Relaxed structures from a DFT study of these cases:
- an N vacancy with added 2 H near the interface of Si3N4 on Si(001)
- an N vacancy near the interface of Si3N4 on Si(001)

They can include metastable forms and reference structures, such as a clean host or a free molecule. Learned potentials proposed many of the starting structures, and made any amorphous part.

A periodic cell (H20N71Si163, charge +1), relaxed in r2SCAN:
254
Lattice="11.5491 0 0 0 11.5491 0 0.5542 0.4135 28.1478" pbc="T T T"
N 6.848 3.545 0.025
Si 6.571 8.968 0.041
N 11.39 5.025 0.095
N 6.55 10.657 0.095
H 0.11 5.981 0.291
N 4.035 3.944 0.48
N 4.159 0.222 0.559
Si 9.716 0.464 0.789
Si 9.915 4.559 0.993
Si 9.729 8.476 0.963
Si 2.475 3.464 1.159
Si 5.641 3.809 1.228
Si 2.552 11.52 1.234
Si 2.814 7.731 1.322
Si 5.649 11.426 1.404
Si 5.213 7.842 1.535
Si 9.962 2.368 2.221
Si 2.122 5.672 2.347
Si 9.766 6.399 2.376
Si 5.885 5.821 2.513
Si 9.635 10.211 2.476
Si 5.989 1.923 2.582
Si 2.164 9.64 2.573
Si 2.263 1.802 2.707
Si 5.72 9.686 2.919
Si 8.032 2.164 3.729
Si 0.18 6.061 3.703
Si 0.196 2.148 3.791
Si 7.871 6.058 3.775
Si 0.099 9.888 3.766
Si 3.963 5.779 3.89
Si 7.827 9.852 3.947
Si 4.14 1.933 4.059
Si 3.843 9.738 4.214
Si 0.176 4.111 5.111
Si 7.924 4.083 5.117
Si 0.161 7.932 5.143
Si 0.159 0.225 5.197
Si 7.888 0.27 5.226
Si 7.847 7.894 5.243
Si 4.04 3.931 5.303
Si 3.944 7.707 5.32
Si 4 0.122 5.495
Si 9.821 4.06 6.518
Si 9.802 0.18 6.602
Si 2.055 4.034 6.566
Si 6.014 4.033 6.562
Si 5.924 7.842 6.602
Si 2.014 7.851 6.616
Si 9.803 7.864 6.555
Si 2.006 0.202 6.691
Si 6.007 0.185 6.686
Si 9.803 2.151 7.917
Si 9.803 5.951 7.936
Si 5.97 2.147 7.98
Si 2.03 2.154 7.988
Si 2.043 5.935 7.963
Si 5.96 5.933 7.96
Si 2.055 9.77 7.982
Si 5.962 9.757 7.979
Si 9.795 9.771 7.955
Si 7.901 2.147 9.318
Si 4 2.152 9.294
Si 7.879 5.948 9.313
Si 11.697 5.934 9.341
Si 4 5.957 9.286
Si 7.874 9.739 9.344
Si 4.008 9.775 9.31
Si 11.675 2.149 9.351
Si 11.701 9.748 9.358
Si 4.005 0.186 10.6
Si 7.88 0.182 10.608
Si 11.698 0.177 10.635
Si 3.99 4.068 10.678
Si 7.873 4.064 10.714
Si 11.698 4.059 10.744
Si 4.004 7.844 10.7
Si 7.861 7.817 10.741
Si 11.707 7.819 10.752
Si 5.938 0.22 11.927
Si 2.089 0.202 11.96
Si 5.907 4.081 12.039
Si 9.781 11.672 11.982
Si 2.099 4.075 12.088
Si 9.781 4.066 12.1
Si 2.103 7.826 12.117
Si 5.908 7.826 12.1
Si 9.777 7.785 12.119
Si 5.87 2.126 13.314
Si 9.777 2.058 13.288
Si 2.063 9.848 13.327
Si 5.971 9.865 13.281
Si 2.122 2.104 13.351
Si 9.78 9.758 13.372
Si 2.123 5.923 13.59
Si 5.875 5.906 13.554
Si 9.785 5.914 13.6
Si 7.823 2.022 14.561
Si 11.708 2.019 14.601
Si 4.037 10.005 14.568
Si 7.845 9.744 14.701
Si 11.705 9.764 14.718
Si 4.006 2.193 14.777
Si 7.794 5.843 14.93
Si 11.751 5.911 14.983
Si 4.012 5.917 15.091
Si 4.133 8.195 15.961
Si 7.817 11.723 15.964
Si 11.64 11.712 16.017
Si 3.995 0.275 16.1
Si 7.815 3.749 16.114
Si 11.672 3.786 16.109
Si 7.771 7.862 16.16
Si 11.856 7.955 16.244
Si 3.958 3.815 16.545
H 9.626 9.752 17.172
Si 9.685 0.654 17.283
Si 9.748 3.139 17.3
Si 9.763 8.259 17.305
Si 2.39 8.63 17.396
Si 5.965 11.707 17.405
Si 2 11.768 17.383
Si 5.9 8.505 17.474
Si 6.087 3.24 17.669
Si 1.783 3.309 17.716
N 6.047 10.119 18.199
N 2.165 10.221 18.24
N 1.641 1.633 18.471
N 6.131 1.605 18.494
N 2.807 7.346 18.542
N 5.664 7.303 18.728
H 6.411 6.617 18.787
H 6.849 10.086 18.842
N 9.745 3.976 18.91
N 1.307 4.524 18.944
H 11.6 7.169 18.925
N 6.553 4.31 19.015
Si 4.21 6.715 19.395
N 11.197 9.845 19.42
Si 9.973 11.095 19.364
N 4.023 4.967 19.541
Si 1.389 7.302 19.533
Si 9.903 8.641 19.61
Si 8.156 4.107 19.691
Si 11.298 4.229 19.756
Si 1.3 10.131 19.766
H 7.846 11.827 19.791
Si 0.795 1.346 20.026
Si 6.871 1.304 20.1
N 8.836 9.978 20.081
N 10.691 0.821 20.211
Si 5.296 3.988 20.288
Si 2.424 4.855 20.288
H 10.074 1.611 20.355
N 1.715 8.716 20.515
N 0.499 2.903 20.643
N 7.67 2.721 20.691
N 1.756 6.32 20.838
H 4.026 10.265 20.825
N 1.624 11.528 20.782
H 6.207 8.869 20.873
N 9.338 7.727 20.998
N 8.362 5.076 21.122
N 4.199 7.09 21.184
N 10.942 5.037 21.281
N 5.933 0.676 21.437
Si 2.623 7.716 21.515
H 6.512 5.682 21.578
Si 8.397 9.211 21.574
Si 9.614 6.147 21.707
N 6.661 9.326 21.665
N 3.067 4.358 21.847
N 5.763 5.01 21.782
N 4.016 10.409 21.837
Si 11.265 3.456 22.039
Si 8.369 3.59 22
Si 4.934 1.935 22.074
Si 4.19 5.698 22.25
Si 2.693 11.492 22.188
N 3.221 1.621 22.261
Si 5.704 10.642 22.254
N 9.8 2.73 22.364
H 6.137 4.402 22.516
H 11.612 8.768 22.477
H 11.039 11.574 22.783
Si 2.504 3.085 22.862
N 11.334 7.973 23.04
N 2.449 8.082 23.097
N 0.825 3.011 23.219
N 8.985 9.534 23.215
N 9.314 6.417 23.438
N 8.011 3.824 23.689
N 8.227 0.944 23.828
N 5.465 2.108 23.774
Si 9.847 8.09 23.83
N 2.135 10.867 23.774
N 10.907 11.529 23.794
Si 9.116 2.401 23.903
N 4.21 5.926 23.937
Si 1.136 7.442 23.922
N 6.043 10.872 23.962
N 1.366 5.794 24.091
H 4.486 7.954 24.173
Si 9.243 11.078 24.162
Si 2.702 9.267 24.294
Si 6.593 0.916 24.419
N 3.077 3.518 24.393
H 0.587 5.295 24.51
Si 8.406 5.341 24.498
N 4.341 8.837 24.648
Si 2.81 5.191 24.779
Si 0.82 11.544 24.756
Si 11.986 2.74 24.851
N 7.036 6.3 24.88
N 10.278 2.52 25.07
Si 4.477 2.808 25.078
Si 5.486 5.66 25.056
N 1.439 8.455 25.305
Si 5.585 9.792 25.255
N 1.307 1.487 25.526
N 10.121 8.409 25.547
N 5.233 4.152 25.808
N 8.819 10.847 25.834
N 11.952 4.087 25.9
N 9.114 4.884 26.019
N 11.911 10.72 26.129
N 6.583 1.026 26.16
N 3.938 1.725 26.298
Si 10.31 3.728 26.26
N 7 8.854 26.251
Si 11.691 9.045 26.254
Si 8.837 9.236 26.346
Si 6.776 7.098 26.444
N 2.81 5.348 26.506
N 4.759 10.585 26.486
N 5.196 6.536 26.584
Si 2.319 1.715 26.938
Si 8.011 0.403 27.012
Si 5.05 0.631 26.992
H 4.082 10.02 26.984
Si 4.438 5.077 27.098
Si 1.412 4.571 27.174
H 10.272 3.255 27.639
Si 8.581 5.091 27.693
N 7.805 6.6 27.677
Si 12.007 11.084 27.814
N 9.046 1.338 27.879
N 2.067 3.178 27.934
H 2.988 8.329 28.038
N 11.616 9.255 28.015
N 2.048 11.883 27.985
H 7.742 2.991 28.117
H 8.395 7.327 28.07
N 8.852 9.021 28.053

A periodic cell (H20N71Si163, charge +1), relaxed in r2SCAN:
254
Lattice="11.5491 0 0 0 11.5491 0 0.5542 0.4135 28.1478" pbc="T T T"
N 6.841 3.521 0.02
N 11.371 5.058 0.071
Si 6.58 8.924 0.083
N 6.597 10.601 0.203
H 0.066 6.024 0.252
N 4.013 3.964 0.478
N 4.156 0.146 0.619
Si 9.736 0.441 0.837
Si 9.912 4.559 0.979
Si 9.725 8.445 0.978
Si 2.453 3.483 1.164
Si 5.624 3.792 1.215
Si 2.809 7.725 1.337
Si 2.539 11.502 1.278
Si 5.649 11.38 1.464
Si 5.205 7.817 1.568
Si 9.979 2.37 2.225
Si 2.109 5.671 2.356
Si 9.761 6.379 2.386
Si 5.878 5.792 2.521
Si 9.631 10.183 2.494
Si 5.986 1.91 2.58
Si 2.152 9.623 2.603
Si 2.27 1.812 2.713
Si 5.715 9.648 2.97
Si 8.036 2.16 3.72
Si 0.174 6.053 3.712
Si 0.204 2.15 3.798
Si 7.866 6.044 3.78
Si 0.091 9.873 3.785
Si 3.956 5.764 3.894
Si 7.828 9.835 3.969
Si 4.146 1.93 4.064
Si 3.831 9.723 4.242
Si 0.182 4.108 5.118
Si 7.929 4.072 5.118
Si 0.162 0.223 5.197
Si 7.893 0.269 5.224
Si 0.16 7.92 5.154
Si 4.043 3.924 5.309
Si 3.943 7.687 5.33
Si 7.853 7.876 5.252
Si 4.003 0.121 5.498
Si 9.826 4.058 6.518
Si 9.807 0.181 6.6
Si 2.061 4.032 6.568
Si 6.021 4.031 6.56
Si 2.016 7.84 6.618
Si 5.928 7.835 6.602
Si 9.806 7.854 6.562
Si 2.01 0.203 6.689
Si 6.013 0.186 6.682
Si 9.812 2.152 7.914
Si 9.812 5.945 7.938
Si 9.805 9.77 7.947
Si 5.978 2.148 7.976
Si 2.037 2.153 7.985
Si 2.051 5.931 7.963
Si 5.97 5.93 7.958
Si 2.067 9.766 7.968
Si 5.972 9.756 7.968
Si 4.008 2.158 9.287
Si 7.911 2.154 9.311
Si 11.685 2.154 9.345
Si 11.709 5.934 9.336
Si 4.009 5.96 9.278
Si 7.889 5.951 9.309
Si 7.885 9.742 9.332
Si 11.717 9.747 9.341
Si 4.019 9.777 9.295
Si 4.019 0.188 10.582
Si 7.895 0.186 10.591
Si 11.721 0.176 10.612
Si 4.001 4.076 10.669
Si 7.885 4.07 10.707
Si 11.717 4.065 10.735
Si 7.876 7.824 10.73
Si 11.725 7.824 10.736
Si 4.017 7.851 10.685
Si 2.107 0.209 11.941
Si 5.953 0.227 11.904
Si 9.806 11.67 11.947
Si 5.918 4.095 12.026
Si 2.115 4.089 12.082
Si 9.801 4.08 12.082
Si 2.119 7.838 12.101
Si 5.921 7.837 12.082
Si 9.799 7.797 12.1
Si 9.824 2.058 13.237
Si 2.156 2.111 13.33
Si 5.888 2.134 13.286
Si 9.799 9.77 13.35
Si 2.075 9.859 13.309
Si 5.981 9.876 13.259
Si 5.888 5.924 13.538
Si 2.144 5.944 13.58
Si 9.812 5.931 13.579
Si 7.868 2.02 14.482
Si 4.048 10.025 14.544
Si 11.741 2.03 14.569
Si 7.86 9.752 14.667
Si 11.718 9.786 14.701
Si 4.036 2.207 14.764
Si 7.819 5.872 14.895
Si 11.772 5.94 14.971
Si 4.031 5.951 15.083
Si 7.834 11.743 15.904
Si 7.906 3.752 16.009
Si 4.131 8.236 15.958
Si 11.667 11.736 16
Si 4.012 0.286 16.086
Si 11.735 3.801 16.069
Si 7.777 7.883 16.14
Si 11.855 7.99 16.237
Si 4.006 3.849 16.519
H 9.625 9.797 17.134
Si 9.691 0.678 17.227
Si 9.814 3.15 17.242
Si 9.755 8.305 17.293
Si 2.377 8.694 17.385
Si 6.004 11.725 17.361
Si 2.017 11.8 17.385
Si 6.194 3.263 17.536
Si 5.914 8.556 17.451
Si 1.833 3.329 17.695
N 6.083 10.165 18.169
N 2.143 10.264 18.257
N 6.18 1.608 18.418
N 1.69 1.667 18.471
N 2.794 7.445 18.538
N 5.672 7.406 18.737
N 6.745 4.402 18.832
H 6.438 6.749 18.85
H 6.86 10.144 18.842
N 9.831 3.974 18.868
N 1.343 4.535 18.912
H 11.604 7.211 18.904
Si 9.973 11.152 19.321
N 4.018 5.085 19.355
Si 4.203 6.83 19.382
N 11.171 9.891 19.431
Si 1.382 7.355 19.532
Si 8.273 4.183 19.603
Si 9.85 8.727 19.597
Si 11.362 4.267 19.75
Si 1.28 10.157 19.787
Si 0.832 1.387 20.02
H 10.174 1.765 19.961
Si 5.387 4.232 19.999
N 10.702 0.914 20.101
Si 6.07 1.939 20.137
N 8.791 10.113 20.084
Si 2.48 4.896 20.222
N 7.711 2.68 20.627
N 0.506 2.936 20.646
N 1.685 8.744 20.552
H 8.361 1.9 20.739
N 1.764 6.332 20.798
H 6.22 8.939 20.831
N 1.594 11.552 20.808
H 4.002 10.254 20.869
N 8.394 5.128 21.041
N 9.316 7.806 20.982
N 4.189 7.116 21.168
N 10.949 5.081 21.256
H 6.5 5.731 21.397
N 5.843 0.785 21.47
N 5.797 5.008 21.514
Si 2.619 7.705 21.525
Si 8.389 9.29 21.58
N 6.654 9.382 21.643
N 3.103 4.329 21.744
Si 9.628 6.208 21.68
N 4.003 10.422 21.878
Si 11.22 3.484 22.024
Si 8.239 3.745 22.028
H 5.17 3.16 22.058
Si 4.323 5.63 22.154
Si 2.653 11.48 22.233
N 9.696 2.827 22.317
Si 5.698 10.671 22.262
N 3.172 1.578 22.379
Si 4.88 1.832 22.488
H 11.617 8.738 22.458
Si 2.491 3.109 22.825
H 11.053 11.528 22.825
N 11.318 7.953 23.028
N 2.432 8.072 23.105
N 0.798 3.04 23.201
N 8.989 9.57 23.222
N 9.282 6.441 23.409
N 7.945 3.862 23.716
Si 9.834 8.107 23.824
N 2.104 10.839 23.807
N 10.905 11.54 23.833
N 8.213 0.956 23.885
Si 9.066 2.442 23.875
N 4.254 5.886 23.861
Si 1.123 7.416 23.917
N 6.097 10.808 23.984
N 5.407 1.888 24.097
N 1.384 5.77 24.053
H 4.472 7.95 24.164
Si 9.246 11.098 24.208
Si 2.678 9.241 24.312
N 3.093 3.503 24.369
H 0.624 5.261 24.5
Si 8.383 5.377 24.498
Si 6.623 0.818 24.585
Si 2.844 5.186 24.728
N 4.317 8.816 24.67
Si 11.975 2.749 24.836
Si 0.817 11.545 24.798
N 7.027 6.328 24.891
N 10.258 2.56 25.019
Si 5.488 5.644 25.025
Si 4.434 2.789 25.197
N 1.41 8.422 25.311
Si 5.568 9.761 25.275
N 10.106 8.405 25.542
N 1.284 1.5 25.557
N 5.22 4.16 25.829
N 11.937 4.098 25.887
N 8.822 10.837 25.879
N 9.105 4.916 26.009
Si 10.293 3.748 26.228
N 11.918 10.704 26.163
N 6.597 0.953 26.3
N 6.986 8.848 26.285
Si 11.678 9.027 26.265
N 3.902 1.754 26.445
Si 8.824 9.216 26.361
N 2.8 5.34 26.469
Si 6.748 7.093 26.454
N 4.728 10.579 26.491
N 5.165 6.549 26.556
Si 2.267 1.728 27.006
H 4.019 10.022 26.951
Si 5.018 0.608 27.058
Si 4.42 5.1 27.09
Si 8.028 11.906 27.116
Si 1.395 4.596 27.156
H 10.221 3.243 27.595
Si 8.564 5.08 27.689
N 7.76 6.575 27.697
Si 11.999 11.055 27.85
N 9.065 1.322 27.938
N 2.009 3.209 27.964
N 11.61 9.225 28.031
N 2.022 11.881 28.035
H 7.742 2.97 28.129
H 8.366 7.296 28.08
H 2.988 8.328 28.053
N 8.856 8.969 28.063

A periodic cell (H20N71Si163, charge +3), relaxed in r2SCAN:
254
Lattice="11.5491 0 0 0 11.5491 0 0.5542 0.4135 28.1478" pbc="T T T"
N 6.858 3.476 0.023
N 11.4 5.027 0.05
Si 6.635 8.883 0.221
N 6.569 10.565 0.192
H 0.153 5.957 0.316
N 4.042 3.897 0.44
N 4.148 0.159 0.591
Si 9.719 0.431 0.855
Si 9.951 4.52 0.979
Si 9.781 8.414 1.046
Si 2.475 3.461 1.145
Si 5.641 3.76 1.216
Si 2.534 11.513 1.276
Si 2.812 7.722 1.356
Si 5.632 11.377 1.461
Si 5.205 7.787 1.626
Si 9.98 2.356 2.238
Si 2.129 5.655 2.353
Si 9.785 6.341 2.394
Si 5.886 5.756 2.539
Si 9.637 10.182 2.516
Si 5.985 1.896 2.593
Si 2.15 9.633 2.601
Si 2.265 1.815 2.714
Si 5.706 9.656 2.985
Si 8.032 2.163 3.729
Si 0.193 6.042 3.719
Si 0.204 2.15 3.806
Si 7.875 6.037 3.784
Si 0.097 9.886 3.8
Si 3.96 5.757 3.904
Si 7.822 9.848 3.979
Si 4.14 1.935 4.066
Si 3.817 9.735 4.252
Si 0.179 4.108 5.127
Si 7.923 4.075 5.127
Si 0.159 0.234 5.21
Si 7.886 0.281 5.233
Si 0.155 7.923 5.15
Si 7.844 7.881 5.247
Si 4.033 3.924 5.319
Si 3.933 7.694 5.328
Si 3.99 0.133 5.505
Si 9.818 4.071 6.522
Si 9.797 0.199 6.605
Si 2.052 4.043 6.575
Si 6.009 4.046 6.565
Si 5.916 7.85 6.597
Si 2.006 7.855 6.617
Si 9.796 7.87 6.555
Si 2.001 0.224 6.698
Si 6.001 0.206 6.685
Si 9.794 2.171 7.919
Si 9.793 5.967 7.933
Si 9.788 9.788 7.941
Si 2.02 2.174 7.994
Si 5.959 2.167 7.981
Si 2.035 5.948 7.961
Si 5.948 5.95 7.957
Si 2.053 9.786 7.964
Si 5.955 9.775 7.963
Si 3.989 2.187 9.293
Si 7.889 2.183 9.312
Si 11.665 2.185 9.347
Si 3.987 5.989 9.279
Si 7.866 5.98 9.303
Si 11.688 5.966 9.326
Si 4.001 9.807 9.29
Si 7.865 9.77 9.324
Si 11.7 9.779 9.33
Si 3.992 0.216 10.582
Si 7.867 0.215 10.585
Si 11.698 0.206 10.604
Si 3.969 4.108 10.671
Si 7.852 4.104 10.703
Si 11.681 4.103 10.727
Si 3.989 7.888 10.681
Si 7.85 7.858 10.72
Si 11.709 7.862 10.717
Si 2.077 0.246 11.94
Si 5.925 0.268 11.902
Si 9.78 11.714 11.932
Si 5.885 4.136 12.026
Si 2.071 4.135 12.072
Si 9.764 4.126 12.076
Si 9.783 7.841 12.069
Si 2.09 7.889 12.096
Si 5.892 7.884 12.072
Si 9.782 2.101 13.224
Si 2.101 2.158 13.315
Si 5.846 2.176 13.285
Si 9.777 9.81 13.319
Si 2.045 9.905 13.321
Si 5.941 9.921 13.256
Si 5.846 5.979 13.525
Si 2.101 5.996 13.565
Si 9.782 5.996 13.555
Si 7.833 2.083 14.476
Si 11.688 2.071 14.564
Si 7.843 9.808 14.63
Si 4.018 10.089 14.559
Si 3.974 2.275 14.741
Si 11.669 9.832 14.699
Si 7.788 5.962 14.859
Si 11.729 5.979 14.958
Si 3.979 6.017 15.063
Si 7.826 11.781 15.874
Si 7.92 3.862 15.956
Si 4.062 8.292 15.972
Si 11.602 11.78 16.004
Si 3.944 0.376 16.082
Si 11.706 3.842 16.06
Si 7.718 7.97 16.124
Si 11.785 8.023 16.227
Si 3.965 3.932 16.479
H 9.574 9.854 17.233
Si 5.979 0.324 17.276
Si 9.632 0.759 17.259
Si 9.787 3.247 17.253
Si 9.684 8.353 17.289
Si 1.941 0.295 17.386
Si 6.19 3.46 17.434
Si 5.87 8.691 17.43
Si 2.269 8.756 17.371
Si 1.802 3.372 17.684
N 6.035 10.328 18.157
N 6.246 1.809 18.26
N 1.993 10.306 18.276
N 1.625 1.699 18.474
N 2.707 7.543 18.552
N 9.816 4.125 18.842
N 6.726 4.599 18.753
N 5.591 7.675 18.823
N 1.335 4.589 18.908
H 5.377 10.332 18.938
H 11.514 7.257 18.964
H 6.424 7.228 19.192
N 3.998 5.274 19.324
Si 4.135 7.003 19.383
Si 9.897 11.218 19.362
Si 8.241 4.288 19.588
Si 1.315 7.396 19.552
Si 9.768 8.69 19.609
N 11.019 9.914 19.582
Si 11.338 4.319 19.736
H 7.692 10.195 19.671
Si 1.172 10.173 19.818
Si 5.424 4.54 19.897
Si 0.768 1.423 20.007
Si 6.401 1.938 19.957
H 5.049 3.068 20.028
N 10.65 0.915 20.196
Si 2.482 4.96 20.185
N 8.598 10.098 20.155
H 10.054 1.726 20.32
N 7.703 2.861 20.494
N 0.477 2.971 20.612
N 1.603 8.779 20.602
N 1.737 6.365 20.805
N 1.543 11.561 20.822
N 9.284 7.815 21.044
N 5.774 0.947 21.064
N 8.388 5.169 21.085
N 4.152 7.219 21.198
H 6.081 8.558 21.17
H 4.503 10.798 21.177
N 10.953 5.104 21.274
N 5.752 5.03 21.508
Si 2.55 7.723 21.535
H 6.621 5.553 21.603
N 3.131 4.361 21.688
Si 9.629 6.191 21.724
Si 8.312 9.15 21.76
Si 8.276 3.66 21.934
N 6.562 9.059 21.919
Si 11.225 3.497 22.01
Si 4.309 5.672 22.143
N 4.207 10.789 22.157
N 3.133 1.593 22.298
N 9.731 2.773 22.283
Si 2.521 11.538 22.261
Si 4.806 1.192 22.355
H 11.617 8.799 22.567
Si 2.525 3.138 22.753
H 11.005 11.539 22.84
Si 5.447 9.809 23.004
N 11.355 7.986 23.113
N 2.453 8.133 23.121
N 0.834 3.056 23.158
N 8.978 9.505 23.316
N 9.336 6.413 23.458
N 7.967 3.816 23.651
Si 9.084 2.411 23.837
N 2.072 10.856 23.819
N 8.231 0.911 23.894
N 5.389 1.739 23.879
N 4.275 5.925 23.858
Si 9.871 8.057 23.917
N 10.887 11.485 23.851
N 1.432 5.788 24.047
Si 1.17 7.431 23.963
H 4.484 7.864 24.194
N 6.227 10.661 24.249
N 3.133 3.496 24.293
N 4.548 8.889 24.335
Si 2.657 9.293 24.324
Si 9.239 11.058 24.261
H 0.66 5.268 24.467
Si 8.414 5.301 24.49
Si 6.649 0.77 24.57
Si 2.881 5.162 24.714
Si 12.002 2.76 24.789
Si 0.768 11.552 24.832
N 7.069 6.275 24.888
N 10.29 2.538 24.97
Si 5.533 5.583 24.992
Si 4.453 2.701 25.061
N 1.515 8.436 25.37
N 1.28 1.499 25.529
Si 5.696 9.659 25.543
N 10.162 8.371 25.622
N 5.25 4.07 25.737
N 11.957 4.099 25.849
N 8.816 10.788 25.924
N 9.11 4.835 26.007
Si 10.323 3.694 26.214
N 11.917 10.694 26.19
N 6.566 0.93 26.284
N 3.902 1.663 26.316
Si 11.731 9.019 26.336
N 2.839 5.293 26.44
N 7.015 8.753 26.381
Si 8.871 9.18 26.448
N 5.196 6.472 26.524
Si 6.796 6.992 26.483
N 4.643 10.454 26.57
Si 4.992 0.558 27.038
Si 2.286 1.706 26.966
Si 4.454 5 27.047
Si 1.419 4.567 27.13
Si 8.009 11.884 27.13
H 4.104 9.918 27.243
H 10.301 3.165 27.573
Si 8.605 5.007 27.701
N 7.812 6.508 27.716
N 9.047 1.3 27.94
N 2.054 3.18 27.918
Si 12.005 11.067 27.885
N 2.032 11.881 28.017
H 7.751 2.92 28.143
H 8.389 7.236 28.128
H 3.023 8.327 28.06
N 8.894 8.934 28.139
N 11.653 9.225 28.079
